Mg4CdSSe4 [Imm2] by DFT-PBEsol => long-wavelength refractive index (mean over directions) 2.237
TlBiF6 [R-3m] by DFT-PBEsol (remark: doubtful: two programs disagree under PBEsol) => long-wavelength refractive index (mean over directions) 1.726
MgP2O6 [P-31m] by DFT-PBEsol => long-wavelength refractive index (mean over directions) 1.790, birefringence (extraordinary less ordinary index) -0.148; vs measured: MgP2O6 (amorphous): refractive index = 1.4974 (at 546.06 nm, melt-quenched glass)
CdMgZn2Te4 [I-4] by DFT-PBEsol => long-wavelength refractive index (mean over directions) 2.827
InAlO3 [R-3] by DFT-PBEsol => long-wavelength refractive index (mean over directions) 2.044, birefringence (extraordinary less ordinary index) 0.016
Ag2GaAlS4 [I-4] by DFT-PBEsol => long-wavelength refractive index (mean over directions) 2.592
CsLiSe [P4/nmm] by DFT-PBEsol => long-wavelength refractive index (mean over directions) 2.145, birefringence (extraordinary less ordinary index) -0.076
SrGa2SiN4 [I-42m] by DFT-PBEsol => long-wavelength refractive index (mean over directions) 2.532
LiLaNI [R3m] by DFT-PBEsol => long-wavelength refractive index (mean over directions) 2.469, birefringence (extraordinary less ordinary index) -0.305
ZnMoO4 [P21/c] by r2SCAN+D3(BJ) => long-wavelength refractive index (mean over directions) 1.521
MgV2O6 [C2/m], -1.6% biaxial strain in the (001) plane by DFT-PBEsol => long-wavelength refractive index (mean over directions) 2.036
CdB2GeO6 [R-3] by DFT-PBEsol => long-wavelength refractive index (mean over directions) 1.923, birefringence (extraordinary less ordinary index) -0.139
Li2ScAlO4 [I-42m] by DFT-PBEsol => long-wavelength refractive index (mean over directions) 1.824, birefringence (extraordinary less ordinary index) -0.102
B5N4Sb [I-4] by DFT-PBEsol => long-wavelength refractive index (mean over directions) 2.701, birefringence (extraordinary less ordinary index) -0.086
ZrPt2O6 [P-31m] by DFT-PBEsol => long-wavelength refractive index (mean over directions) 2.890
CaB2GeO6 [R-3] by DFT-PBEsol => long-wavelength refractive index (mean over directions) 1.828, birefringence (extraordinary less ordinary index) -0.139